Calculated properties

Within DFT-PBEsol, AlSc2YN4 (space group Pm, No. 6) (lattice parameters set to YGa2AlN4 values) is found to have a conduction-band effective mass of 0.94 m0.
zincblende InP was studied in r²SCAN+D4, where its B0 equals 69 GPa. Experiment gives it a bulk modulus of 71 GPa (cubic).